DFT results

| crystal | system | functional | remark | result |
|---|---|---|---|---|
| freestanding (110)-oriented nonpolar Pbcn Hf0.5Zr0.5O2 thin film with a thickness of 4 cation layers | hkl relative to a 5.0 Å × 5.7 Å × 5.2 Å cell, alternating Hf and Zr cation planes, each surface covered with 3 H2O per 39 Å² cell | r2SCAN+rVV10 | not checked against measurements; it may have no barrier to the lower form; some molecules are loosely bound and turn easily; sensitive to the arrangement of H; only metastable | mean cation Bader charge in cation layer 1 (counted from the face with the higher vacuum level) 2.69 e; mean cation Bader charge in cation layer 2 (counted from the face with the higher vacuum level) 2.68 e; mean cation Bader charge in cation layer 3 (counted from the face with the higher vacuum level) 2.68 e; mean cation Bader charge in cation layer 4 (counted from the face with the higher vacuum level) 2.69 e |
| a free-standing (-201) film of 6 cation layers cut from θ (C2/m) Al2O3 | indexed on a 11.8 × 2.9 × 5.6 Å cell, 2×1 cell, with 2 HF taken up on each face per 41 Å² cell | r2SCAN+rVV10 | not checked against measurements | mean cation Bader charge in cation layer 1 (counted from the surface, mean of both faces) 2.52 e; mean cation Bader charge in cation layer 2 (counted from the surface, mean of both faces) 2.51 e; mean cation Bader charge in cation layer 3 (counted from the surface, mean of both faces) 2.50 e |